{"formula": "tungsten film growth reaction W(C₆H₆)₂(g) + 6 O₂(g) → W(s) + 12 CO(g) + 6 H₂(g)", "xc": "ωB97M-V with measured sublimation enthalpies", "remark": "this method missed its lab check", "reaction enthalpy ΔH at T = 298 K [eV]": -17.52}
{"formula": "α-Al₂O₃", "sg": "#167", "case": "Zn–C defect pair (Zn_Al–C_Al), charge +3, spin 3/2, about C3 symmetry, nucleus: C with 3 O at 1.29 Å, part of the defect, 2.86 Å from the atom with the most spin", "xc": "DFT-HSE06", "remark": "a state with opposed spins is lower; the ground state is unsure", "A_iso(¹³C) [MHz]": 0.13, "axial component b of the carbon-13 hyperfine tensor (A∥ = a + 2b) [MHz]": 0.29, "spin-up minus spin-down electron count in the atom's Voronoi cell [electrons]": 0.002}
{"formula": "wurtzite GaN", "sg": "P63mc", "case": "B on Ga's site next to Cd on Ga's site, charge -1", "xc": "DFT-r2SCAN", "remark": "such values missed their lab check", "N 1s BE shift vs. defect-free bulk in the initial-state approximation (single atom 3.6 Å from the defect centre, higher-valued of 2 environments at this distance) [eV]": -0.47}
{"formula": "Ga vacancy with added 2 H near the interface of pseudomorphic Al0.25Ga0.75N on GaN(0001)", "case": "4.2 Å into the Al0.25Ga0.75N from interface 1, the Ga face, (0001), of GaN against Al0.25Ga0.75N", "xc": "HISS", "remark": "one site in one model; the same calculation in HSE06 missed its lab check", "(0/-1) charge transition level above the VBM of GaN [eV]": 1.63}